Calculated properties

amorphous In-Ga-Zn oxide (In:Ga:Zn = 1:3:2), In atom (neighbours O at 2.08, 2.11, 2.11, 2.15 and 2.20 Å; nearest metal In at 3.21 Å), defect-free, quenched sample 7
functional: HSE06 ΔSCF on r²SCAN geometries
remark: not checked against measurements; a learned potential made the glass
core-electron binding energy shift ΔCEBE of In 3d from the In mean in the defect-free film: -0.46 eV